First-principles data

* Fe2Co [I4/mmm], neutral Fe vacancy, 27-atom cell, Co-rich: GGA-PBEsol formation energy 2.13 eV
* ordered MoS0.5Te1.5 [P-6m2], neutral molybdenum antisite on the tellurium site (Mo_Te) (site 1 of 3), 48-atom cell, μ_i = μ_i(pure element): LDA (remark: doubtful: it includes the strain energy of another functional's geometry) formation energy 4.17 eV
* ordered ZnSe0.5Te0.5 [R3m], neutral tellurium antisite on the zinc site (Te_Zn) (next to 3 Se and 1 Te), 28-atom cell, μ_i = μ_i(pure element): r2SCAN+SOC (remark: doubtful: it includes the strain energy of another functional's geometry) formation energy 3.06 eV
* Cr6AlP [Pm-3], neutral phosphorus vacancy (V_P), 32-atom cell, μ_i = μ_i(pure element): HSE (remark: doubtful: it includes the strain energy of another functional's geometry) formation energy 5.14 eV
* Sr4Zn3Si [Pmm2], neutral zinc vacancy (V_Zn) (site 3 of 3), 32-atom cell, μ_i = μ_i(pure element): r²SCAN formation energy 0.75 eV
* Co2AlGe2 [P-3m1], neutral aluminum vacancy (V_Al), 30-atom cell, μ_i = μ_i(pure element): GGA-PBEsol formation energy 2.38 eV
* Mg6CdZnO8 [C2/m], neutral oxygen vacancy (V_O) (site 2 of 4), 32-atom cell, μ_i = μ_i(pure element): HSE formation energy 4.65 eV
* AgTeF6 [Fm-3m], neutral silver vacancy (V_Ag), 32-atom cell, μ_i = μ_i(pure element): PET-MAD-S 1.6 (machine-learned potential) formation energy 0.32 eV
* Sc2Ir5P2 [P4/mmm], neutral iridium vacancy (V_Ir) (14-fold site), 36-atom cell, μ_i = μ_i(pure element): HSE (remark: doubtful: it includes the strain energy of another functional's geometry) formation energy 2.09 eV
* Sr2Zn3SnGe4 [P-4m2], neutral strontium antisite on the zinc site (Sr_Zn) (4-fold site), 30-atom cell, μ_i = μ_i(pure element): HSE (remark: doubtful: it includes the strain energy of another functional's geometry) formation energy 0.45 eV
* BaGeAs2O8 [C2/m], neutral O vacancy (site 3 of 3), 36-atom cell, from the pure elements: GGA-PBEsol (remark: doubtful: two programs disagree under PBEsol) formation energy 2.81 eV
* Nb5Ga2Sb [I4/mcm], neutral niobium vacancy (V_Nb) (4-fold site), 32-atom cell, μ_i = μ_i(pure element): r²SCAN formation energy 3.00 eV
* Ru3Rh2CoAl6 [Immm], neutral rhodium vacancy (V_Rh), 24-atom cell, μ_i = μ_i(pure element): r2SCAN+rVV10 formation energy 3.17 eV
* Sr2TiAlO6 [Fm-3m], neutral Ti vacancy, 40-atom cell, from the pure elements: HSE (remark: doubtful: it includes the strain energy of another functional's geometry) formation energy 20.08 eV
* BaSrGeO4 [P21/m], neutral Ba interstitial, 28-atom cell, from the pure elements: HSE formation energy 1.19 eV
* MgRhIn2 [Cmcm], neutral In vacancy, 24-atom cell, from the pure elements: r²SCAN formation energy 1.23 eV